DFT results

Formula	Space group	Functional	Result	experimental value
FePPdSr	P4/nmm, #129	r²SCAN	largest spin moment within a sphere 2.48 μB	-
AsFe2O4Zn	C2/c, #15	r²SCAN+U	largest spin moment within a sphere 3.42 μB; mean spin splitting in the top 1 eV of filled states 0.042 eV; mean spin splitting in the bottom 1 eV of empty states 0.045 eV; best other order less best altermagnet -1.3 meV per magnetic atom	-
F5FeZn	P-1, #2	r²SCAN+U	largest spin moment within a sphere 4.08 μB; best other order less best altermagnet -0.9 meV per magnetic atom	-
Ni6SiS2	I4mm	r²SCAN	largest spin moment within a sphere 0.37 μB	-
Cr3Rh4Ge	I4/mmm	r²SCAN	largest spin moment within a sphere 2.93 μB	-
CaCuIrO5	P-1, #2	r²SCAN+U	largest spin moment within a sphere 1.01 μB	-
Ba2FeScO5	Cmc21	r²SCAN+U	largest spin moment within a sphere 3.66 μB; best other order less best altermagnet -89 meV per magnetic atom	-
Ti6MoBi2	P-62m	r²SCAN	largest spin moment within a sphere 0.42 μB	-
Bi3CmS6	P21/m	r²SCAN+rVV10	largest spin moment within a sphere 6.74 μB	-
Bi2U	P4/nmm, #129	r²SCAN+rVV10	largest spin moment within a sphere 2.49 μB	ordered moment = 2.1 μB (Cu2Sb type, for U, neutron diffraction)
CoNi6Ta	P4/mmm, #123	r²SCAN	largest spin moment within a sphere 2.15 μB	-
CoMn2	Cmcm, #63	r²SCAN	largest spin moment within a sphere 3.33 μB	-